Simulation summary

crystal, space group, case, method, remark, result
HfSSe, P3m1, on the lattice of MoSSe, r2SCAN+D3(BJ), -, average nearest-neighbor distance ⟨dNN⟩ 2.518 Å; mean bond length between the Hf site and its 6 nearest neighbours 2.532 Å
AuGeAs, R3m, on the lattice of AuSiAs, DFT (r2SCAN), -, average nearest-neighbor distance ⟨dNN⟩ 2.373 Å; mean bond length between the Ge site and its 4 nearest neighbours 2.383 Å
SnCdS2, C2, -, DFT (PBEsol), doubtful, average nearest-neighbor distance ⟨dNN⟩ 2.588 Å; cell parameter along the b axis 4.417 Å; c-axis lattice parameter 6.605 Å
Cu2HgPbS4, I-42m, on the lattice of Cu2HgGeS4, DFT (r2SCAN), -, average nearest-neighbor distance ⟨dNN⟩ 2.288 Å; mean bond length between the Pb site and its 4 nearest neighbours 2.506 Å
Cd3S2Se, "Cmc21, no. 36", -, DFT (PBEsol), doubtful, average nearest-neighbor distance ⟨dNN⟩ 2.540 Å; a-axis length 12.55 Å; cell parameter along the b axis 7.243 Å
titanium(IV) oxide, "C2/m, no. 12", in the HfO2 lattice, hybrid DFT (HSE06), -, average nearest-neighbor distance ⟨dNN⟩ 1.902 Å; mean bond length between the Ti site and its 6 nearest neighbours 2.070 Å
MoCr2Nb2Ta, "Cmmm, no. 65", "+2.4% (010) biaxial strain, out-of-plane dimension fixed", DFT (r2SCAN), -, average nearest-neighbor distance ⟨dNN⟩ 2.680 Å; minimum first-shell coordination distance d_min of Ta 2.655 Å; d_max from Ta to its first coordination shell 3.246 Å
Cs2RbI3, P-3m1, on the lattice of Cs2RbBr3, hybrid DFT (HSE06), -, average nearest-neighbor distance ⟨dNN⟩ 3.590 Å; mean bond length between the I site and its 6 nearest neighbours 3.615 Å
HfSnK2Se4, "P2/m, no. 10", shear strain of +3.38% between the [100] and [010] directions, DFT (r2SCAN), -, average nearest-neighbor distance ⟨dNN⟩ 2.866 Å; minimum first-shell coordination distance d_min of Hf 2.667 Å; d_max from Hf to its first coordination shell 2.764 Å
Zr3Pb4O10, "I4/mmm, no. 139", in the Ba4Zr3O10 lattice, hybrid DFT (HSE06), -, average nearest-neighbor distance ⟨dNN⟩ 2.247 Å; mean distance between the Pb site and its first-shell neighbors 2.935 Å
Ge3InGaTe6, "R3m, no. 160", in the Ge3BiGaTe6 lattice, r2SCAN+rVV10, -, average nearest-neighbor distance ⟨dNN⟩ 2.831 Å; mean bond length between the In site and its 6 nearest neighbours 2.981 Å
GeSi3, "P-6m2, no. 187", "-3% (0001) biaxial strain, out-of-plane dimension fixed", DFT (r2SCAN), -, average nearest-neighbor distance ⟨dNN⟩ 2.320 Å; minimum first-shell coordination distance d_min of Si 2.310 Å; d_max from Si to its first coordination shell 2.383 Å
BiSnHgP, "I212121, no. 24", in the HgSnBiAs lattice, DFT (r2SCAN), -, average nearest-neighbor distance ⟨dNN⟩ 2.714 Å; mean bond length between the P site and its 4 nearest neighbours 2.644 Å
Sn3Al2Ba, "P6/mmm, no. 191", in the BaGa2Sn3 lattice, DFT (r2SCAN), -, average nearest-neighbor distance ⟨dNN⟩ 3.118 Å; mean bond length between the Al site and its 6 nearest neighbours 2.995 Å
PtLaGe2Si, "I4mm, no. 107", in the LaNiGe2Si lattice, DFT (r2SCAN), -, average nearest-neighbor distance ⟨dNN⟩ 2.546 Å; mean bond length between the Pt site and its 5 nearest neighbours 2.439 Å
Ga5In3As8, "R3m, no. 160", in the In3Ga5P8 lattice, DFT (r2SCAN), -, average nearest-neighbor distance ⟨dNN⟩ 2.398 Å; mean bond length between the As site and its 4 nearest neighbours 2.439 Å
V3Ta2HfN6, "P-6m2, no. 187", -, DFT (r2SCAN), -, average nearest-neighbor distance ⟨dNN⟩ 2.129 Å; a-axis length 2.901 Å; c-axis lattice parameter 16.07 Å; mean bond length between the V site and its 6 nearest neighbours 2.101 Å
RhMnCaP2, "I-4m2, no. 119", "+1% strain along the [100] axis, no transverse cell relaxation", DFT (r2SCAN), -, average nearest-neighbor distance ⟨dNN⟩ 2.447 Å; minimum first-shell coordination distance d_min of Mn 2.280 Å; d_max from Mn to its first coordination shell 2.295 Å
GeSn2, "P3m1, no. 156", "+4.5% strain along the [0001] axis, no transverse cell relaxation", DFT (r2SCAN), -, average nearest-neighbor distance ⟨dNN⟩ 2.733 Å; minimum first-shell coordination distance d_min of Sn 2.722 Å; d_max from Sn to its first coordination shell 2.929 Å
WCu5, P-62m, on the lattice of WRu5, DFT (r2SCAN), -, average nearest-neighbor distance ⟨dNN⟩ 2.658 Å; mean bond length between the Cu site and its 12 nearest neighbours 2.699 Å
AuAlF6, R-3, on the lattice of CuAlF6, DFT (r2SCAN), -, average nearest-neighbor distance ⟨dNN⟩ 1.824 Å; mean bond length between the Au site and its 6 nearest neighbours 2.099 Å
Au2SrGeS2Se2, "C2, no. 5", in the SrAg2GeS2Se2 lattice, DFT (r2SCAN), -, average nearest-neighbor distance ⟨dNN⟩ 2.425 Å; mean bond length between the Au site and its 5 nearest neighbours 2.710 Å
Cu3Zn2Ge, "R-3m, no. 166", in the Mg2Cu3Ge lattice, DFT (r2SCAN), -, average nearest-neighbor distance ⟨dNN⟩ 2.599 Å; mean bond length between the Zn site and its 16 nearest neighbours 2.952 Å
CuSn3O4, Amm2, on the lattice of CdSn3O4, r2SCAN+rVV10, -, average nearest-neighbor distance ⟨dNN⟩ 2.065 Å; mean bond length between the Cu site and its 4 nearest neighbours 1.937 Å